## tetragonal CuInSiTe4 in I-4, #82
r²SCAN+rVV10 results
remark: without LO-TO splitting
highest optical phonon frequency at Γ: 352 cm^-1

## cubic Cu6SnWSe8 in F-43m, #216, absolute temperature 300 K
r²SCAN results
phonon frequency at 50% of cumulative κ_lat (grain size 100 nm): 34 cm^-1
phonon frequency at 90% of cumulative κ_lat (grain size 100 nm): 73 cm^-1

## MnVO3-I
r²SCAN+U results
remark: without LO-TO splitting
highest optical phonon frequency at Γ: 673 cm^-1

## monoclinic ZnBe2Te3 in Cc, #9
r²SCAN results
rms displacement of Te along the a axis at 298 K: 0.088 angstrom
rms displacement of Te along the b axis at 298 K: 0.088 angstrom
rms thermal displacement of Te atoms parallel to c at 298 K: 0.089 angstrom

## monoclinic Ba2LaNbO6 in C2/m, #12, p-type transport
r²SCAN + SOC results
absolute Seebeck coefficient S(T = 900 K) at doping level N = 1e+18 cm⁻³: 876 μV K⁻¹
absolute Seebeck coefficient S(T = 900 K) at doping level N = 1e+19 cm⁻³: 678 μV K⁻¹
absolute Seebeck coefficient S(T = 900 K) at doping level N = 1e+20 cm⁻³: 479 μV K⁻¹
absolute Seebeck coefficient S(T = 900 K) at doping level N = 1e+21 cm⁻³: 283 μV K⁻¹

## cuspidine-type La4Ga2O9, absolute temperature 300 K
r²SCAN results
κ_lat: 1.7 W/(m K)
lattice thermal conductivity without isotope scattering: 1.7 W/(m K)
κ_ph with boundary scattering for 100 nm grains: 1.3 W/(m K)
lattice thermal diffusivity: 0.82 mm²/s
constant-volume volumetric heat capacity ρc_v: 2.08 MJ/(m³ K)
C_v-weighted anharmonic phonon linewidth as % of frequency: 4.0

## Ba4Hf3S10 in I4/mmm
HSE06 + SOC results
undoped Seebeck coefficient at 900 K in the density-of-states scattering model: -820 μV K⁻¹

## CuMg14CoO16 in Pmmm
r²SCAN+U results
remark: has imaginary modes
min. phonon freq. (imag. as negative): -232 cm^-1
maximum phonon frequency: 685 cm^-1
highest LO phonon frequency at Γ: 677 cm^-1

## tetragonal ordered ZnTe0.2Se0.8 in I-4m2, #119, conduction-band electrons
HSE06 + SOC results
largest ratio of power factor to scattering time at room temperature: 1.5 ×10¹⁰ W/(m K² s)
largest ratio of power factor to scattering time at 600 K: 3.9 ×10¹⁰ W/(m K² s)
largest ratio of power factor to scattering time at 900 K: 7.1 ×10¹⁰ W/(m K² s)

## orthorhombic platinum digermanide in Pnnm, #58
r²SCAN results
Δ_SC: 0.079 meV
superconducting London penetration depth: 55 nm
coherence length in the superconducting state: 1100 nm
γ (with electron-phonon mass enhancement): 3.4 mJ/(K² mol of formula units)
N_↑(E_F) + N_↓(E_F): 0.33 per eV per atom
Drude plasma frequency: 4.3 eV

## orthorhombic IrGeP in Pmn2_1, #31
r²SCAN + SOC results
remark: The undoped crystal's own electrons and holes change the coefficient by 10 μV/K or more up to 10¹⁸ per cm³ at 300 K, up to 10¹⁹ at 600 K and up to 10²⁰ at 900 K, and the second set's often at heavier doping and lower temperature too. Those values hang on the gap, and on giving electrons and holes the same relaxation time. r2SCAN usually makes a gap too narrow. HSE06 gives these bands a gap of 0.45 eV
undoped Seebeck coefficient at room temperature in the density-of-states scattering model: 261 μV K⁻¹
undoped Seebeck coefficient at 600 K in the density-of-states scattering model: 137 μV K⁻¹
undoped Seebeck coefficient at 900 K in the density-of-states scattering model: 76 μV K⁻¹

## rock-salt AgBr in Fm-3m, electrons
HSE06 + SOC results
absolute Seebeck coefficient S(T = 300 K) at doping level N = 1e+18 cm⁻³: -298 μV K⁻¹
absolute Seebeck coefficient S(T = 300 K) at doping level N = 1e+19 cm⁻³: -123 μV K⁻¹
absolute Seebeck coefficient S(T = 300 K) at doping level N = 1e+20 cm⁻³: -32 μV K⁻¹

## rhombohedral NH4MnAs3S6 in R3, #146
r²SCAN and PBEsol+U results
maximum energy harvesting figure of merit: 0.54 GPa

## orthorhombic IrGe in Pnma, #62, Ir 4f core level, reference: iridium, in space group 225
r²SCAN results
E_B referred to the Fermi level: 59.85 eV
core-electron binding energy shift (ΔCEBE): -0.95 eV
initial-state CLS: -1.20 eV
core-level shift due to final-state effects: 0.25 eV

## cubic La2Mn2O7 in Fd-3m, #227
r²SCAN+U and HSE06 results
static dielectric constant: 23.7

## tetragonal AgCuIn2Te4 in I-42m, #121
r²SCAN+rVV10 results
volume per atom: 31.5 A^3/atom